| crystal | symmetry | method | result |
|---|---|---|---|
| Cu1 La1 Si3 Sr1 | Fmmm | r2SCAN meta-GGA | quadrupole coupling size (La) 8.70 MHz; highest NQR line (La) 1.83 MHz; field gradient Vzz (Cu) 2.81 ×10²¹ V/m²; field gradient's asymmetry (Cu) 0.19; quadrupole coupling size (Cu) 15.0 MHz; highest NQR line (Cu) 7.53 MHz |
| Co1 K2 O10 P2 W1 | P4₁2₁2 | r²SCAN+U | quadrupole coupling size (Co) 96.3 MHz; highest NQR line (Co) 20.6 MHz; field gradient Vzz (W) 23.8 ×10²¹ V/m²; field gradient's asymmetry (W) 0.72; field gradient Vzz (P) 3.25 ×10²¹ V/m²; field gradient's asymmetry (P) 0.83 |
| Mg2Au3Bi | P4/mmm | r2SCAN meta-GGA | quadrupole coupling size (Bi) 114 MHz; highest NQR line (Bi) 18.9 MHz |
| Bi1 La4 N1 Te1 | Cmcm | r²SCAN+rVV10 | quadrupole coupling size (N) 0.046 MHz; highest NQR line (N) 0.046 MHz; field gradient Vzz (Te) -8.01 ×10²¹ V/m²; field gradient's asymmetry (Te) 0.19 |
| Al1 In1 Pd6 | P4/mmm | r2SCAN meta-GGA | quadrupole coupling size (Al) 0.708 MHz; highest NQR line (Al) 0.212 MHz |
| Bi1 O6 Ru1 Sb1 | P3̄1c | r2SCAN meta-GGA | quadrupole coupling size (Ru) 202 MHz; highest NQR line (Ru) 60.7 MHz; field gradient Vzz (Sb) 5.62 ×10²¹ V/m²; field gradient's asymmetry (Sb) 0.00; quadrupole coupling size (Sb) 73.8 MHz; highest NQR line (Sb) 22.1 MHz |
| Ga4 Ir2 Ni1 Sr1 | R3̄m | r2SCAN meta-GGA | quadrupole coupling size (Ni) 4.34 MHz; highest NQR line (Ni) 2.17 MHz |
| Al3 Ca1 Gd1 O7 | P2₁ | r2SCAN meta-GGA | quadrupole coupling size (Gd) 613 MHz; highest NQR line (Gd) 310 MHz |
| Li2 Na3 O6 Re1 | C2/m | r2SCAN meta-GGA | quadrupole coupling size (Re) 218 MHz; highest NQR line (Re) 60.5 MHz |
| Ca2 Ni3 Zn1 | P6₃/mmc | r2SCAN meta-GGA | quadrupole coupling size (Ni) 12.6 MHz; highest NQR line (Ni) 6.33 MHz; field gradient Vzz (Zn) -6.07 ×10²¹ V/m²; field gradient's asymmetry (Zn) 0.00; quadrupole coupling size (Zn) 17.9 MHz; highest NQR line (Zn) 5.37 MHz |
| As1 Bi1 Hg1 | R3m | r²SCAN+rVV10 | quadrupole coupling size (As) 5.22 MHz; highest NQR line (As) 2.61 MHz |
| Cs1 I8 Pu1 Rb2 | P2/m | r²SCAN+U | quadrupole coupling size (Rb) 3.71 MHz; highest NQR line (Rb) 2.12 MHz |